Computed values

Q: What does HSE06 hybrid DFT give for Cu2LaO2Se2Y (P4mm)?
A: The calculated min. direct gap is 2.36 eV and the calculated band gap with SOC is 2.30 eV.

Q: What does HSE06 hybrid DFT give for Cu2O5Y2 (Pnma)?
A: The calculated bandgap energy is 2.4 eV.

Task: estimate the r2SCAN meta-GGA result for Cu2LaNaP2 (P-3m1).
Answer: mean Bader atomic volume of sodium 9.0 Å³, mean Bader atomic volume of lanthanum 20.4 Å³, mean Bader atomic volume of copper 16.6 Å³ and mean Bader atomic volume of phosphorus 25.9 Å³

Task: estimate the r2SCAN meta-GGA result for CuLa2Ni4P3 (P-4m2).
Answer: DOS(E_F) 0.48 per eV per atom